Compound	Case	Method	Remark	Infrared intensity (per cell, field normal to the surface) [km/mol]
amorphous SiO2 with 4.1 OH per nm²	band of the bend of OH bonded to Si (mixed with the Si-O stretch of OH bonded to Si; the lower in wavenumber of 2 such; 2 modes per cell) at the reacting site after the step O-H* + (O)2Hf(C5H5)(NMe2)* → (O)3Hf(C5H5)* + HNMe2 (earlier: HfCp(NMe2)3 binds at O-H and loses NMe2 as HNMe2, then the grafted group loses NMe2 as HNMe2 to another O-H), 1.5 nm² cell	PBEsol	not checked against measurements; one small patch, and a learned potential made the glass; the product may have lower forms	57